Calculated properties

Calculations on tungsten replacing hafnium next to sulfur replacing oxygen in monoclinic hafnium(IV) oxide in No. 14 (charge +1, spin 1/2, on the O site with 4 Hf at a mean 2.20 Å, about C1 symmetry, nucleus: O with 1 W at 1.86 Å and 2 Hf at 2.12 to 2.21 Å, 1.86 Å from the atom with the most spin) with DFT-HSE06 yield a principal ¹⁷O hyperfine value (smallest in size) of 7.37 MHz, a principal ¹⁷O hyperfine value (middle in size) of -12.2 MHz, a principal ¹⁷O hyperfine value (largest in size) of 12.5 MHz and a core-polarization part of the isotropic ¹⁷O hyperfine coupling of 2.16 MHz.

With DFT-HSE06, we obtain for hydrogen at an interstitial site next to calcium replacing gallium in monoclinic gallium sesquioxide (charge +1, spin 1/2, on the Ga site with 6 O at a mean 2.00 Å, about C1 symmetry, nucleus: O with 3 Ga at 1.86 to 1.95 Å, 2.77 Å from the atom with the most spin) a principal ¹⁷O hyperfine value (smallest in size) of -0.06 MHz, a principal ¹⁷O hyperfine value (middle in size) of -0.34 MHz, a principal ¹⁷O hyperfine value (largest in size) of -21.2 MHz and a core-polarization part of the isotropic ¹⁷O hyperfine coupling of 5.56 MHz.

With DFT-HSE06, we obtain for an oxygen vacancy next to hafnium replacing germanium in α-quartz germanium(IV) oxide (charge +1, spin 1/2, about C1 symmetry, nucleus: O with 2 Ge at 1.74 Å, 4.43 Å from the atom with the most spin) (remark: this charge is never the stable one) a principal ¹⁷O hyperfine value (smallest in size) of -6.65 MHz, a principal ¹⁷O hyperfine value (middle in size) of -6.73 MHz, a principal ¹⁷O hyperfine value (largest in size) of -9.76 MHz and a core-polarization part of the isotropic ¹⁷O hyperfine coupling of 0.63 MHz.

Calculations on Zn on Al's site next to Zn on Al's site in alpha-Al2O3 in R-3c (charge 0, spin 1, about Ci symmetry, nucleus: O with 3 Al at 1.83 to 1.94 Å and 1 Zn at 1.93 Å, 2.82 Å from the atom with the most spin, mean of 2 alike) with DFT-HSE06 (remark: HSE06, which gave the structure, may spread the hole too far) yield a principal ¹⁷O hyperfine value (smallest in size) of 1.08 MHz, a principal ¹⁷O hyperfine value (middle in size) of 1.45 MHz, a principal ¹⁷O hyperfine value (largest in size) of -17.9 MHz and a core-polarization part of the isotropic ¹⁷O hyperfine coupling of 5.31 MHz.

With DFT-HSE06, we obtain for hydrogen at an interstitial site next to gallium replacing magnesium in magnesium monoxide (charge +1, spin 1/2, about C4v symmetry, nucleus: O with 1 Ga at 1.85 Å and 5 Mg at 2.11 to 2.17 Å, 3.55 Å from the atom with the most spin) (remark: this charge is never the stable one) a principal ¹⁷O hyperfine value (smallest in size) of -4.67 MHz, a principal ¹⁷O hyperfine value (middle in size) of -4.67 MHz, a principal ¹⁷O hyperfine value (largest in size) of -8.83 MHz and a core-polarization part of the isotropic ¹⁷O hyperfine coupling of 0.49 MHz.

With DFT-HSE06, we obtain for Ge on Zr's site next to Nb on Zr's site in monoclinic ZrO2 in P21/c (charge -2, spin 1/2, about C1 symmetry, nucleus: O with 3 Zr at 2.12 to 2.31 Å, 1 Nb at 2.18 Å and 1 O at 2.42 Å, 2.18 Å from the atom with the most spin) a principal ¹⁷O hyperfine value (smallest in size) of 3.01 MHz, a principal ¹⁷O hyperfine value (middle in size) of 4.89 MHz, a principal ¹⁷O hyperfine value (largest in size) of -7.05 MHz and a core-polarization part of the isotropic ¹⁷O hyperfine coupling of 1.44 MHz.